## Li2PdO2 (C2)
DFT (LDA) results
remark: doubtful: it includes the strain energy of another functional's geometry
ΔE relative to the Immm configuration: 94.46 meV/atom

## Lu (P63/mmc), +2% biaxial strain in the (0001) plane
DFT (r2SCAN) results
a: 3.578 angstrom
c lattice constant: 5.425 angstrom
density ρ: 9.661 g cm⁻³
mean nearest-neighbour distance: 3.409 angstrom
shortest Lu–X distance (X in the first shell): 3.409 angstrom
largest Lu–ligand distance in the first coordination shell: 3.578 angstrom
observed: unstrained Lu (hexagonal, P63/mmc): a = 3.51, c = 5.56 Å; unstrained Lu (α, hcp, P63/mmc): density = 9.84 g/cm³ (293 K)